First-principles data

PBEsol0 gives ZrSiS4 in I41/amd (at 2 GPa) a calculated lowest direct band-gap energy E_dir of 3.404 eV.
PBEsol predicts that Cu2TlAlSe4 in C2 has an E − E(I-42m ordering) of 2.707 meV atom⁻¹.
SG4 predicts that the potassium tantalum oxide KTaO3 in Pnma (at 3 GPa) has a mh* (harmonic average over directions) of 1.799 m0.
vdW-DF-cx gives Co2AuAl4 in Imm2 a density of states N(E) averaged over approximately EF ± 0.2 eV of 0.509 states/eV per atom.
HSE06+BSE predicts that Cd2B2SiO7 in P-421m has a refractive index at 589 nm including excitonic effects of 1.910.
revTPSS predicts that Hf2SnS4Te2 in P3m1 (-2.4% biaxial strain in (0001), no Poisson relaxation) has a calculated E_gap of 0.00 eV.
HSE06 gives Pb4Sn2Se5Te in P3m1 ([1-100], [11-20] shear strain component = +1.2%) a calculated E_gap of 0.26 eV.
LAK gives a two-dimensional crystal of CrOCl (uniaxial strain εyy = -1%, y in-plane and ⊥ shortest lattice vector) a net magnetization of 1.00 μB/atom.
r²SCAN predicts that Ti2CrSi6 in C222 has a density ρ of 4.429 g/cm^3, an average nearest-neighbor distance of 2.489 Å, a cell parameter a of 4.599 Å, a b of 8.045 Å, a c of 6.409 Å and a mean Ti-site bond distance (CN = 10) of 2.622 Å.
r²SCAN predicts that the vanadium molybdenum germanide V2MoGe in Ama2 (in the unit cell of V2MoSi) has a density of states N(E) averaged over approximately EF ± 0.2 eV of 0.556 states/eV per atom.
r²SCAN predicts that the calcium nickel oxide Ca2NiO4 in I4/mmm (ferromagnetic) has a cell parameter a of 3.691 Å, a c of 11.69 Å, a density ρ of 4.228 g/cm^3 and an average nearest-neighbor distance of 1.988 Å.
HSE06 predicts that the titanium nickel silicide Ti2NiSi2 in P4/mbm (in the unit cell of Ti2IrSi2) has a calculated E_gap of 0.00 eV.
BEEF-vdW predicts that the manganese germanide Mn8Ge in I4/mmm has an average volume per atom of 11.2 Å³/atom.
HSE06 predicts that SrMnTeO6 in P312 has a c33 of 128.2 GPa, a c44 of 43.00 GPa, a max. atomic spin moment ms of 2.750 μB, a Poisson's ratio νH in the Hill approximation of 0.285, a polycrystalline longitudinal sound velocity of 6.027 km/s and a S-wave velocity of the polycrystalline material of 3.304 km/s.
GW (G0W0@r2SCAN) gives C17H10FN3O2 in P-1 (at 4.5 GPa) a calculated lowest direct band-gap energy E_dir of 3.750 eV.
r²SCAN predicts that BeMnS2 in I-42d has a photon energy at which the absorption coefficient reaches 10 μm⁻¹ of 3.070 eV, a reflectance at 589 nm of 20.01 %, a 589 nm refractive index of 2.619, an absorption index k at 589 nm of 0.000, a 193 nm refractive index of 2.374 and an absorption index k at 193 nm of 1.300.